First-principles data

* otherwise H-covered Si(001)-2×1, reaction SiH3* → SiH* + H2(g) (elimination from an adsorbed fragment; the group's H leaves with one of its own H atoms) at the two atoms of one dimer (Si-SiH3 and Si-H), 2.36 nm² cell: RPBE//r²SCAN+rVV10 (remark: not checked against measurements) barrier height 1.99 eV, E_a,rev (from adsorbed products) 0.11 eV, overall barrier height, largest energy difference between any state and a later, higher one, counting desorption 2.10 eV
* amorphous SiO2 with 4.1 OH per nm², etch step (*O)2SiF2 + HF(g) + MeOH(g) → (*O)SiF3 + *OH + CH3OH(g) (HF breaking the Si-O back bond, with MeOH as the proton's relay; once the site has reacted with 1 HF), at the Si that starts bonded to F at 1.57, F at 1.58, O at 1.60 and O at 1.61 Å, whose 1.61 Å bond breaks, 1.45 nm² cell: r²SCAN+rVV10 (remark: this method missed its lab check on barriers; a higher saddle may lie on the way; one patch of a glass that a learned potential made; one site of one small amorphous model; the surface is metastable, as it has a lower form) activation barrier relative to the adsorbed reactants 0.55 eV, barrier height relative to the separated reactants -1.08 eV, energy barrier for the reverse reaction, starting from an intermediate 0.28 eV, overall activation barrier including desorption (largest uphill energy difference from any state to a later one) 0.97 eV